r²SCAN predicts that Sc$_2$CuSb (Amm2, orthorhombic) has a ρλ product along the least favorable axis of 26.6 ×10⁻¹⁶ Ω m² and a current spin polarisation P of 8 %.
r²SCAN predicts that MgRhB (P6222) has a ρλ product along the least favorable axis of 60.5 ×10⁻¹⁶ Ω m².
r²SCAN gives Y$_3$ScIn (Cmcm, orthorhombic) a ρλ product along the least favorable axis of 89.4 ×10⁻¹⁶ Ω m².
r²SCAN gives Mg3Hf2Zr2 (Cmmm) a ρλ product along the least favorable axis of 61.8 ×10⁻¹⁶ Ω m².
r²SCAN predicts that NbRh$_2$Zn (Pmmn, orthorhombic) has a ρλ product along the least favorable axis of 21.2 ×10⁻¹⁶ Ω m².
r²SCAN predicts that ScNi$_2$RuB (P4/mmm, tetragonal) has a ρλ product along the least favorable axis of 90.4 ×10⁻¹⁶ Ω m².
r²SCAN gives CrMn$_2$Zn (P4/mmm, tetragonal) a ρλ product along the least favorable axis of 14.2 ×10⁻¹⁶ Ω m² and a current spin polarisation P of 51 %.
r²SCAN predicts that ScRu5Ga6 (Immm) has a ρλ product along the least favorable axis of 26.5 ×10⁻¹⁶ Ω m².
r²SCAN gives Li2Tl2IrO6 (C2/m) a ρλ product along the least favorable axis of 536 ×10⁻¹⁶ Ω m² and a current spin polarisation P of -100 %.
r2SCAN+rVV10 gives Ge2AsTe6 (C2/c) a ρλ product along the least favorable axis of 43.9 ×10⁻¹⁶ Ω m².
r²SCAN predicts that RhCuIn$_2$ (P4/mmm, tetragonal) has a ρλ product along the least favorable axis of 14.7 ×10⁻¹⁶ Ω m².
r²SCAN gives Sc$_4$Zr$_2$Sn$_3$C$_3$ (C2/c, monoclinic) a ρλ product along the least favorable axis of 104 ×10⁻¹⁶ Ω m².